Calculated properties

Calculations on one impact of a neutral 25 eV Ar atom on a-Si3N4 with F and NH after structural rearrangement (incident along the normal, on a line that passes 0.33 Å from H 1.0 Å below the top and 0.78 Å from N 1.8 Å below the top, slab at 0 K, depths below the host's highest atom, negative above it) with r²SCAN molecular dynamics (remark: one trajectory, not a mean; a learned potential made the glass) yield a projectile depth at 1.2 fs of -1.97 Å, a projectile depth at 7.1 fs of -1.32 Å, a projectile depth at 13 fs of -0.67 Å, a projectile depth at 19.1 fs of -0.05 Å, a projectile depth at 23.4 fs of 0.33 Å and a projectile depth at 26.9 fs of 0.59 Å.
Calculations on one impact of a neutral 50 eV Ar atom on bare silicon (100) with p(2×2) dimer buckling (incident at 75° from the normal, on a line that passes 1.56 Å from Si at the top and 1.55 Å from Si 0.7 Å below the top, slab at 0 K, depths below the host's highest atom, negative above it) with r²SCAN molecular dynamics (remark: one trajectory, not a mean) yield a projectile depth at 0.8 fs of -3.05 Å, a projectile depth at 5 fs of -2.89 Å, a projectile depth at 9.2 fs of -2.72 Å, a projectile depth at 13.4 fs of -2.55 Å, a projectile depth at 17.6 fs of -2.38 Å and a projectile depth at 21.7 fs of -2.21 Å.
Calculations on one impact of a neutral 6.8 eV Xe atom on clean Pt(111) surface (incident at 30° from the normal, on a line that passes 2.00 Å from Pt at the top and 1.15 Å from Pt at the top, slab at 0 K, depths below the host's highest atom, negative above it) with r²SCAN molecular dynamics (remark: one trajectory, not a mean) yield a projectile depth at 1.3 fs of -4.41 Å, a projectile depth at 24 fs of -3.78 Å, a projectile depth at 44.4 fs of -3.21 Å, a projectile depth at 64.9 fs of -2.65 Å, a projectile depth at 86.4 fs of -2.10 Å and a projectile depth at 118.7 fs of -1.63 Å.
Calculations on one impact of a neutral 15 eV Ar atom on clean W(110) surface (incident along the normal, aimed at a point 0.1 Å from the middle of the widest gap between the top atoms, on a line that passes 1.57 Å from W at the top and 1.73 Å from W at the top, slab at 0 K, depths below the host's highest atom, negative above it) with r²SCAN molecular dynamics (remark: one trajectory, not a mean) yield a projectile depth at 52.1 fs of -0.80 Å, a projectile depth at 70.2 fs of -1.43 Å, a projectile depth at 82.6 fs of -2.09 Å, a projectile depth at 94.1 fs of -2.74 Å and a projectile depth at 105.5 fs of -3.39 Å.
With r²SCAN molecular dynamics, we obtain for one impact of a neutral 5 eV H atom on clean Mo(110) surface (incident along the normal, on a line that passes 0.87 Å from Mo at the top and 0.84 Å from Mo 2.1 Å below the top, slab at 0 K, depths below the host's highest atom, negative above it) (remark: one trajectory, not a mean; leaves out the loss to the electrons, which may be larger) a projectile depth at 9.5 fs of -0.32 Å, a projectile depth at 11.5 fs of -0.25 Å, a projectile depth at 17.2 fs of -0.79 Å, a projectile depth at 22.3 fs of -1.97 Å, a projectile depth at 28 fs of -2.88 Å and a projectile depth at 34.1 fs of -3.48 Å.
Calculations on one impact of a neutral 25 eV Ar atom on rearranged form of amorphous SiO2 with F (incident along the normal, on a line that passes 0.81 Å from F at the top and 1.47 Å from Si 1.3 Å below the top, slab at 0 K, depths below the host's highest atom, negative above it) with r²SCAN molecular dynamics (remark: one trajectory, not a mean; a learned potential made the glass) yield a projectile depth at 1.2 fs of -3.11 Å, a projectile depth at 7.1 fs of -2.46 Å, a projectile depth at 13.1 fs of -1.82 Å, a projectile depth at 19.6 fs of -1.18 Å, a projectile depth at 21.1 fs of -1.06 Å and a projectile depth at 27.9 fs of -0.62 Å.
With r²SCAN molecular dynamics, we obtain for one impact of a neutral 25 eV F atom on clean Cu(111) surface (incident along the normal, aimed at a point 0.1 Å from the highest Cu atom, on a line that passes 0.10 Å from Cu at the top and 1.36 Å from Cu 2.1 Å below the top, slab at 0 K, depths below the host's highest atom, negative above it) (remark: the pseudopotentials make the closest collision's repulsion too low; one trajectory, not a mean) a projectile depth at 0.5 fs of -2.81 Å, a projectile depth at 4.3 fs of -2.18 Å, a projectile depth at 8 fs of -1.55 Å, a projectile depth at 12.5 fs of -1.01 Å, a projectile depth at 15 fs of -1.10 Å and a projectile depth at 21.7 fs of -1.72 Å.
With r²SCAN molecular dynamics, we obtain for one impact of a neutral 5 eV H atom on clean (-111) surface of monoclinic HfO2 (incident along the normal, aimed at a point 0.1 Å from the highest Hf atom, on a line that passes 1.69 Å from O at the top and 0.10 Å from Hf 0.9 Å below the top, slab at 0 K, depths below the host's highest atom, negative above it) (remark: one trajectory, not a mean) a projectile depth at 0.3 fs of -2.81 Å, a projectile depth at 2.3 fs of -2.18 Å, a projectile depth at 4.3 fs of -1.55 Å, a projectile depth at 6.3 fs of -0.92 Å, a projectile depth at 9.2 fs of -0.34 Å and a projectile depth at 10 fs of -0.40 Å.